hexagonal BaSn3O4 [P-62c, No. 190] by r2SCANh -> static k value 12
LiNbO3-type ZnSnO3 [R3c] by r2SCANh -> static k value 15
orthorhombic MgVO3 [Cmcm, No. 63] by r2SCAN+U, with HSE06's ε∞ -> static k value 6
Sr2Ga2O5 [Pbca] by r2SCANh -> static k value 11
monoclinic Ca4AsCl5 [C2/m, No. 12] by r2SCANh -> static k value 7
ZrSnO4 [Cmmm] by r2SCANh -> static k value 18
cubic Hg3BeTe4 [P-43m, No. 215] by r2SCAN+rVV10 -> static k value 19
Ca2ZrTiSi2O10 [P-1] by PBE0 -> static k value 20
Rh2O3(II)-type iron sesquioxide by r2SCAN+U, with HSE06's ε∞ -> static k value 25; vs measured: Fe2O3 (hematite, R-3c): static permittivity = 25 (mineral)
Gd3YO6 [Ia-3] by r2SCAN, with HSE06's ε∞ -> static k value 14
monoclinic BaY2Si3O10 [P21/m, No. 11] by PBE0 -> static k value 10
orthorhombic Y2ZrO5 [Cmcm, No. 63] by r²SCAN -> static k value 12
monoclinic sodium zinc orthosilicate [Pc, No. 7] by r2SCANh -> static k value 6
olivine LMP by r2SCAN+U, with HSE06's ε∞ -> static k value 9
monoclinic Ca2Ge3O8 [C2/m, No. 12] by r²SCAN -> static k value 10
cubic La3YO6 [Ia-3, No. 206] by HSE06 -> static k value 16
hexagonal cadmium chloride hydroxide [P63mc, No. 186] by r2SCAN+D4 -> static k value 8
monazite-type strontium chromate(VI) by r2SCANh -> static k value 9
monoclinic SrSnGeO5 [C2/c, No. 15] by r2SCANh -> static k value 11
orthorhombic Cs3IO5 [Cmcm, No. 63] by r2SCANh -> static k value 8
triclinic aluminum orthovanadate [P-1, No. 2] by r²SCAN -> static k value 9
monoclinic Na2AlSn(PO4)3 [Cc, No. 9] by PBE0 -> static k value 7
triclinic LaCuW2O8 [P-1, No. 2] by HSE06 -> static k value 15
triclinic Gd7Ti8O26 [P1, No. 1] by r2SCAN+U, with HSE06's ε∞ -> static k value 43